Calculated properties

DFT-r2SCAN gives Sr4PdO6 in R-3c a max. principal κL (300 K, BTE, r2SCAN) of 4.45 W m-1 K-1.

r2SCAN+rVV10 gives LaY3Se6 in P21/m a max. principal κL (300 K, BTE, r2SCAN) of 3.50 W m-1 K-1.

DFT-r2SCAN predicts that PdF2-type magnesium difluoride has a max. principal κL (300 K, BTE, r2SCAN) of 9.76 W m-1 K-1.

r2SCAN+rVV10 gives pyrite-type MgSe2 in Pa-3 a max. principal κL (300 K, BTE, r2SCAN) of 7.39 W m-1 K-1.

DFT-r2SCAN predicts that double perovskite Ba2ScTaO6 in Fm-3m has a max. principal κL (300 K, BTE, r2SCAN) of 7.53 W m-1 K-1.

DFT-r2SCAN gives barium metatantalate (BaTa2O6) in P-31m a max. principal κL (300 K, BTE, r2SCAN) of 3.91 W m-1 K-1.

DFT-r2SCAN gives CsPd2O3 in R-3m a max. principal κL (300 K, BTE, r2SCAN) of 8.68 W m-1 K-1.

r2SCAN+rVV10 predicts that AgMg2GaS4 in I-42m has a max. principal κL (300 K, BTE, r2SCAN) of 3.63 W m-1 K-1.

DFT-r2SCAN gives Dy2HfS5 in Pnma a max. principal κL (300 K, BTE, r2SCAN) of 3.55 W m-1 K-1.

DFT-r2SCAN gives BaLa2ZnO5 in I4/mcm a max. principal κL (300 K, BTE, r2SCAN) of 2.79 W m-1 K-1.

DFT-r2SCAN predicts that SrCa2Y6O12 in P-6 has a max. principal κL (300 K, BTE, r2SCAN) of 2.87 W m-1 K-1.

DFT-r2SCAN gives Li4Sr2MgSi2N6 in C2/m a max. principal κL (300 K, BTE, r2SCAN) of 3.72 W m-1 K-1.

r2SCAN+rVV10 gives Mg2VN3 in Cmc21 a max. principal κL (300 K, BTE, r2SCAN) of 38.06 W m-1 K-1.

r2SCAN+rVV10 gives CuMg2AlSe4 in I-42m a max. principal κL (300 K, BTE, r2SCAN) of 6.01 W m-1 K-1 and an isotope effect P = κ_pure/κ_nat − 1 on the lattice thermal conductivity at 300 K in vdW-corrected r2SCAN of 2.0 %.

DFT-r2SCAN gives ZnBe3Se4 in P-43m a max. principal κL (300 K, BTE, r2SCAN) of 28.81 W m-1 K-1.

r2SCAN+rVV10 gives Cs4P2Se9 in C2/c a max. principal κL (300 K, BTE, r2SCAN) of 0.40 W m-1 K-1.

DFT-r2SCAN gives Y3InS6 in Cmc21 a max. principal κL (300 K, BTE, r2SCAN) of 3.37 W m-1 K-1.

DFT-r2SCAN predicts that rock-salt ScN in Fm-3m has a max. principal κL (300 K, BTE, r2SCAN) of 39.35 W m-1 K-1.

r2SCAN+rVV10 predicts that BaCaMgP2 in Cmc21 has a max. principal κL (300 K, BTE, r2SCAN) of 3.81 W m-1 K-1.

r2SCAN+rVV10 gives TeSe2 in C2 a max. principal κL (300 K, BTE, r2SCAN) of 3.66 W m-1 K-1.

DFT-r2SCAN predicts that Ba4HfO6 in R-3c has a max. principal κL (300 K, BTE, r2SCAN) of 2.99 W m-1 K-1.

DFT-r2SCAN gives Ba2Bi2O5 in P21/c a max. principal κL (300 K, BTE, r2SCAN) of 1.61 W m-1 K-1.

DFT-r2SCAN gives BaMo2O4(AsO4)2 in P21/c a max. principal κL (300 K, BTE, r2SCAN) of 2.67 W m-1 K-1.

DFT-r2SCAN predicts that Ba3AlP3 in Cmce has a max. principal κL (300 K, BTE, r2SCAN) of 1.54 W m-1 K-1.

DFT-r2SCAN gives CuGa2AsS2 in I-4m2 a max. principal κL (300 K, BTE, r2SCAN) of 11.43 W m-1 K-1.

DFT-r2SCAN gives neodymium oxycyanamide (Nd2O2(CN2)) in P-3m1 a max. principal κL (300 K, BTE, r2SCAN) of 10.81 W m-1 K-1.

DFT-r2SCAN predicts that rhombohedral gallium(III) fluoride has a max. principal κL (300 K, BTE, r2SCAN) of 15.35 W m-1 K-1.

DFT-r2SCAN predicts that SrTb2Se4 in Pnma has a max. principal κL (300 K, BTE, r2SCAN) of 2.43 W m-1 K-1.

DFT-r2SCAN predicts that La3ScO6 in Ia-3 (temperature: 300, grain: 20) has a max. principal κL (300 K, BTE, r2SCAN) of 2.62 W m-1 K-1, a mean κ_lat at 300 K with no phonon–isotope scattering (r2SCAN phonon BTE) of 2.62 W m-1 K-1, a r2SCAN BTE 4ph share of heat-carrying phonon scattering at T = 300 K of 3.6 %, a phonon mean free path at 50% cumulative lattice thermal conductivity at 300 K (BTE, r2SCAN) of 28.7 nm, an a-axis lattice thermal conductivity at 300 K (r2SCAN, phonon BTE) of 2.62 W m-1 K-1 and a b-axis lattice thermal conductivity at 300 K from the Boltzmann transport equation with r2SCAN of 2.62 W m-1 K-1.

r2SCAN+rVV10 predicts that Cd2Zn2SeS3 in C2 has a max. principal κL (300 K, BTE, r2SCAN) of 8.15 W m-1 K-1.

DFT-r2SCAN predicts that InAl2N3 in Cmc21 has a max. principal κL (300 K, BTE, r2SCAN) of 65.39 W m-1 K-1.

r2SCAN+rVV10 gives CdZnTeSe in R3m a max. principal κL (300 K, BTE, r2SCAN) of 6.97 W m-1 K-1.